formula & symmetry & case & method & remark & result & experimental value \\
\hline
Ir5RhAl6 & Cmmm & (010) surface, 12.7 Å film & DFT-r2SCAN & - & electronic DOS in a window of about ±0.2 eV centered on the Fermi energy 0.287 states/eV per atom & - \\
ordered Cd$_{0.4}$Zn$_{0.6}$Te & Cm, monoclinic & V$_{Te}^{×}$ defect (site 5 of 5), 30-atom simulation cell, with respect to the elemental phases & BEEF-vdW & doubtful: it includes the strain energy of another functional's geometry & formation energy 1.74 eV & - \\
Sc4PtPd2Zn & R-3m & - & GAM & - & electronic DOS in a window of about ±0.4 eV centered on the Fermi energy 0.859 states/eV per atom & - \\
Hf$_2$Ta$_2$C$_3$N & Pmmm, orthorhombic & N$_{C}^{×}$ defect (next to 2 Hf and 4 Ta), supercell size: 32 atoms & DFT-r2SCAN & - & average outward breathing displacement of the defect's nearest neighbours 0.030 angstrom; max. displacement of host atoms 0.060 angstrom & - \\
Sr3Bi2 & R-3 & Te substituting for Bi, 16.7% Te & DFT-r2SCAN & - & largest local magnetic moment (spin contribution) 0.045 μB & - \\
(11$\bar{2}$0) ZrNbCGe surface & P$\bar{3}$m1, trigonal & 4.9 Å thick film & DFT-PBEsol & - & surface energy 2.39 J/m^2 & - \\
Ba$_4$PdCuZn$_2$ & P$\bar{6}$m2, hexagonal & - & rev-vdW-DF2 & - & electronic DOS in a window of about ±0.4 eV centered on the Fermi energy 0.817 states/eV per atom & - \\
(0 0 1) rutile hafnium oxide surface & - & 8.0 Å thick film & DFT-PBEsol & - & electron affinity 1.99 eV & HfO2 (phase not stated): electron affinity 2.7 eV \\
V$_7$Rh & Im$\bar{3}$m, cubic & Cu$_{Rh}$ defect, substituted fraction x = 1/4 & r2SCAN+rVV10+SOC & - & substitution energy E$_{sub}$ 2.01 eV & - \\
TiMo$_2$TaSe$_8$ & Pmm2, orthorhombic & Bi$_{Mo}$ defect (site 2 of 2), substituted fraction x = 1/8 & MS-PBEl & - & electronic DOS in a window of about ±0.4 eV centered on the Fermi energy 0.471 states/eV per atom & - \\
Pt$_5$Ni$_3$Cu$_8$ & C2/m, monoclinic & Au$_{Pt}$ defect (site 1 of 3), substituted fraction x = 1/15 & r2SCAN+SOC & - & electronic DOS in a window of about ±0.4 eV centered on the Fermi energy 0.692 states/eV per atom & - \\
GeBi$_2$Te$_4$ & R$\bar{3}$m, rhombohedral & Mg$_{Bi}$ defect, substituted fraction x = 1/8 & rev-vdW-DF2 & doubtful: it includes the strain energy of another functional's geometry & substitution energy E$_{sub}$ -0.73 eV & - \\
Y3GaO & Cmcm & Al substituting for Ga, 1 in 6 & DFT-PBEsol & - & electronic DOS in a window of about ±0.4 eV centered on the Fermi energy 0.741 states/eV per atom & - \\
Ta$_2$Fe$_3$Ga & P6$_3$/mmc, hexagonal & Al$_{Ga}$ defect, substituted fraction x = 1/6 & DFT-r2SCAN & - & substitution energy E$_{sub}$ -0.19 eV & - \\
(1 1 0) ordered TiGe$_{0.5}$Si$_{1.5}$ surface & Pmm2, orthorhombic & 4.5 Å thick film & DFT-HSE06 & doubtful: it includes the strain energy of another functional's geometry & surface energy 1.29 J/m^2 & - \\
Ga$_4$N$_2$AsSb & P$\bar{4}$m2, tetragonal & - & rev-vdW-DF2 & doubtful & electronic DOS in a window of about ±0.4 eV centered on the Fermi energy 0.202 states/eV per atom & - \\